First-principles data

## NiSeS (space group R-3m), sheet, 1 layer
r²SCAN+rVV10 results
average DOS within approximately ±0.2 eV of the Fermi level: 0.418 states/eV per atom

## Zn3MgS2Te2 (space group Pm, #6), As_Te (next to 2 Mg and 2 Zn), 25% As doping
HSE06 results
computed largest energy gap near the Fermi level: 1.062 eV
computed energy separation between the highest filled and lowest empty states: 0.000 eV

## Ta2Ru3Rh3 (space group Pm)
SOGGA results
cell volume per atom: 14 A^3/atom

## K2TiS3 (space group C2/c), neutral Ti vacancy, 24-atom cell, from the pure elements
HSE06 results
remark: doubtful: it includes the strain energy of another functional's geometry
defect formation enthalpy ΔHf: 6.4 eV